Task: estimate the r2SCAN+rVV10 result for WCuCsS4 (space group I-4).
Answer: V/N 26.2 Å3/atom

Task: estimate the HSEsol result for CsCl-type RbBr (space group Pm-3m).
Answer: calculated minimum direct band gap 5.41 eV, volumetric mass density 4.07 g/cm3 and energy relative to competing phases 30 meV per atom
Experimentally, RbBr (face-centred cubic, Fm-3m) has a density of 3.35 g/cm³. Experimentally, RbBr (rock salt, Fm-3m) has a band gap of 7.2 eV (mostly low-temperature values).

Q: What does DFT (PBE) give for Ni3Sb4O6F6 (space group I-43m)?
A: The largest atom-resolved magnetic moment is 1.54 Bohr magnetons, the μ0M is 0.00 T and the ferromagnetic stabilization energy relative to the lowest competing magnetic order is -147 meV per magnetic atom.

Q: What does DFT (PBE) give for ThFe2P2 (space group I4/mmm)?
A: The heat of formation is -1.01 eV per atom.

Q: What does r2SCAN+U give for FeRh3O6 (space group R3)?
A: The calculated VBM–CBM gap is 1.06 eV.

Task: estimate the HSE06 hybrid DFT result for BaLiSF (space group R-3m).
Answer: calculated VBM–CBM gap 4.52 eV

Q: What does r2SCAN meta-GGA give for OsRa2NaO6 (space group P-3m1) (remark: the magnetic order is undecided)?
A: The largest atom-resolved magnetic moment is 0.46 Bohr magnetons, the μ0M is 0.08 T and the unsigned degree of spin polarisation at EF is 100 %.

Q: What does r2SCAN+rVV10 give for P2O2Br8 (space group P-1)?
A: The heat of formation is -0.68 eV per atom.

Task: estimate the r2SCAN meta-GGA result for Zr2CS MAX phase.
Answer: modulus of rigidity (G) 118 GPa and E 289 GPa

Task: estimate the r2SCAN meta-GGA result for NiW4B4H (space group Immm).
Answer: volumetric mass density 14.62 g/cm3, energy relative to competing phases 129 meV per atom, cohesive energy 6.62 eV per atom and D(EF) 0.38 per eV per atom

Q: What does r2SCAN meta-GGA give for Ti2CsTe3 (space group Cmcm)?
A: The volumetric mass density is 4.46 g/cm3 and the cohesive energy is 3.76 eV per atom.

Q: What does HSE06 hybrid DFT give for Pb2Cl3F (space group P42/mcm)?
A: The calculated VBM–CBM gap is 4.15 eV.